Simulation summary

| Compound | Space group | Case | Functional | Theoretical E_gap [eV] |
|---|---|---|---|---|
| CaScTiPt2 | I-4m2 | - | HISS | 0.00 |
| PdNi3GeSi | P3m1 | - | HSE | 0.00 |
| CaZrV2O8 | I-4m2 | (100) surface, 7.0 Å film | GW (G0W0 from r²SCAN) | 5.65 |
| GeSi5 | Pmn21 | (100) surface, 7.7 Å film, hydrogen-capped | HSEsol | 1.83 |
| Fe5Al6 | Immm | - | GGA-PBEsol | 0.00 |
| In8TeS2Se5 | Pm | sheet, 1 layer | HISS | 2.62 |
| BaSn2O3 | Imma | (001) surface, 5.1 Å film | LAK | 1.37 |
| La2GaN3 | C2/c | (001) surface, 11.9 Å film | HSE | 2.57 |